{"compound": "tin antimonide (SnSb)", "space_group": "R3m", "method": "DFT (r2SCAN)", "density of states within about 0.2 eV of the Fermi level [states/eV per atom]": 0.090}
{"compound": "V3NbFe2", "space_group": "P4/mmm", "method": "SevenNet-0 (machine-learned potential)", "remark": "doubtful: it relaxed to a cell whose proportions differ from the given one's by over 8%", "bulk modulus [GPa]": 184}
{"compound": "C10H8N6", "space_group": "P21", "system": "at 1 GPa", "method": "HSE06+D3", "calculated band gap [eV]": 4.9}
{"compound": "Sn5Ge3O8", "space_group": "P4mm", "method": "HSE06@PBE", "calculated smallest direct gap [eV]": 2.069}
{"compound": "Ag2CdGeSSe3", "space_group": "Cm", "method": "hybrid DFT (HSE06)", "formation energy [eV/atom]": -0.4}
{"compound": "Cu4Se3", "space_group": "I41/amd", "method": "MS-B86bl", "remark": "doubtful: the average over energy may be far from the value at the Fermi level itself, and can even change the other way", "density of states within about 0.4 eV of the Fermi level [states/eV per atom]": 0.391}
{"compound": "Ti2CoAl3", "space_group": "P63/mmc", "method": "DFT (PBEsol)", "density of states within about 0.4 eV of the Fermi level [states/eV per atom]": 0.972, "spin polarisation near the Fermi level [%]": 2.02, "largest spin moment on one atom [μB]": 0.474}
{"compound": "Ca2PtNi3P4", "space_group": "P-4m2", "method": "PET-OMat-S (machine-learned potential)", "bulk modulus [GPa]": 123}
{"compound": "La2IrO5", "space_group": "I4/m", "method": "DFT (PBEsol)", "volume [Å³/atom]": 14}
{"compound": "Cu5PO4Te", "space_group": "P4/nmm", "method": "DFT (r2SCAN)", "volume [Å³/atom]": 13}
{"compound": "CoNi3Sn2", "space_group": "P-3m1", "system": "-3.6% (0001) biaxial strain", "method": "hybrid DFT (HSE06)", "density of states within about 0.2 eV of the Fermi level [states/eV per atom]": 0.428, "energy relative to the unstrained cell [meV/atom]": 48.26, "mean in-plane stress, positive in tension [GPa]": -16.52}
{"compound": "Sc3CoAg2", "space_group": "Cmmm", "method": "DFT (r2SCAN)", "lattice constant a [Å]": 4.634, "lattice constant b [Å]": 13.85, "lattice constant c [Å]": 6.814, "density [g/cm³]": 6.219, "mean distance to the nearest neighbour [Å]": 2.772, "shortest distance from Sc to its first shell of neighbours [Å]": 2.677}
{"compound": "Ba2GaSe", "space_group": "Cmcm", "system": "+4.5% shear strain between [100] and [001]", "method": "DFT (r2SCAN)", "density of states within about 0.2 eV of the Fermi level [states/eV per atom]": 0.609, "energy relative to the unstrained cell [meV/atom]": 6.252, "shear stress [GPa]": 1.200}
{"compound": "K2TaNbO6", "space_group": "Cm", "system": "ε_[001] = +1%, uniaxial", "measured": "KTa0.5Nb0.5O3 (alloy): refractive index 2.275 (film, at 488 nm)", "method": "DFT (PBEsol)", "lowest optical phonon at the zone centre (negative if imaginary) [cm⁻¹]": 77.71, "mean electronic relative permittivity": 5.449, "long-wavelength refractive index (mean over directions)": 2.334}
{"compound": "TaMo3S7Se", "space_group": "P3m1", "method": "DFT (r2SCAN)", "remark": "doubtful: it includes the strain energy of another functional's geometry", "formation energy [eV/atom]": -1.0}
{"compound": "Na5CuN2", "space_group": "I4/mmm", "system": "6 GPa", "method": "vdW-DF-C09", "density of states within about 0.2 eV of the Fermi level [states/eV per atom]": 0.337}
{"compound": "C4F6", "space_group": "R-3m", "method": "HSE06+D3", "remark": "doubtful", "electron effective mass [m_e]": 4.18}
{"compound": "CrPt4AuP", "space_group": "P4/mmm", "system": "cell parameters taken from CrPt4CoP", "method": "AM05", "density of states within about 0.2 eV of the Fermi level [states/eV per atom]": 0.691, "spin polarisation near the Fermi level [%]": 66.33, "largest spin moment on one atom [μB]": 3.133}
{"compound": "FeRh4AuGa2", "space_group": "P4/mmm", "system": "+1.5% (001) biaxial strain", "method": "DFT (PBEsol)", "strain normal to the (001) plane [%]": -2.722}
{"compound": "Y3Ta2N5O2", "space_group": "I4/mmm", "system": "5 GPa", "method": "rMS-RPBEl", "volume [Å³/atom]": 13}
{"compound": "cubic perovskite potassium manganese trichloride", "system": "4 GPa", "method": "DFT (PBEsol)", "magnetic moment [μB/atom]": 0.0}
{"compound": "Ag2CuAu9", "space_group": "C2/m", "method": "WC", "remark": "doubtful", "density of states within about 0.4 eV of the Fermi level [states/eV per atom]": 0.267}
{"compound": "KNaCdSnS4", "space_group": "I-4", "system": "strained +0.75% in shear between [100] and [001]", "method": "DFT (PBEsol)", "electron effective mass [m_e]": 0.28}
{"compound": "SnGePb4", "space_group": "P-3m1", "system": "at 1 GPa", "method": "DFT (r2SCAN)", "volume [Å³/atom]": 36}
{"compound": "WCo3", "space_group": "R-3m", "method": "DFT (r2SCAN)", "density of states within about 0.4 eV of the Fermi level [states/eV per atom]": 0.587, "spin polarisation near the Fermi level [%]": -9.37, "largest spin moment on one atom [μB]": 0.832}
{"compound": "TiTeSe4O12", "space_group": "P-1", "method": "LAK", "remark": "doubtful: it includes the strain energy of another functional's geometry", "formation energy [eV/atom]": -1.3}
{"compound": "CoAgCu3", "space_group": "R3m", "method": "MACE-MPA-0 (machine-learned potential)", "elastic constant C44 [GPa]": 36.04, "Poisson's ratio (Hill average)": 0.343, "longitudinal speed of sound in a polycrystal [km/s]": 4.516, "transverse speed of sound in a polycrystal [km/s]": 2.210, "elastic Debye temperature [K]": 313.0}
{"compound": "W2CoAl3", "space_group": "R-3m", "system": "-3% biaxial strain in the (0001) plane", "method": "PBEsol+DMFT", "largest lasting moment of a d shell in the paramagnet [μB]": 0.068, "largest instantaneous moment of a d shell [μB]": 1.338, "mass enhancement of the quasiparticles": 1.137}
{"compound": "HfTi3WC5", "space_group": "R3m", "method": "hybrid DFT (HSE06)", "remark": "doubtful: it includes the strain energy of another functional's geometry", "formation energy [eV/atom]": -0.8}
{"compound": "Ti3NbCN2", "space_group": "Imm2", "method": "PET-OMat-S (machine-learned potential)", "lowest optical phonon at the zone centre (negative if imaginary) [cm⁻¹]": 204.8}
{"compound": "NbCr3Al2C2", "space_group": "P3m1", "system": "-2% (0001) biaxial strain", "method": "hybrid DFT (HSE06)", "remark": "doubtful: the average over energy may be far from the value at the Fermi level itself, and can even change the other way", "density of states within about 0.2 eV of the Fermi level [states/eV per atom]": 0.322}
{"compound": "silver indium diselenide (AgInSe2)", "space_group": "P4_2/m", "measured": "AgInSe2 (I-42d): formation enthalpy -0.6265 eV/atom", "method": "AM05", "formation energy [eV/atom]": -0.3}